First-principles data

## Mg$_2$SiSe$_6$S, 2D slab, biaxial strain ε$_∥$ = +0.75%
DFT-r2SCAN results
remark: doubtful: the cells may differ in a second way, such as a distortion that only some of them made, so their differences needn't come from the stated change
ionization potential (IP): 6.29 eV